Calculated properties

Within r²SCAN, the (010) surface plane of MgZn$_2$O$_3$ (magnesium zinc oxide) (Imm2) (t$_{film}$ = 9.8 Å) is found to have a surface energy of 1.17 J/m².

orthorhombic Sb2Se3 (Pnma) was studied in r2SCAN+D3(BJ), where its hole mass (harmonic mean over directions) equals 0.444 m_e.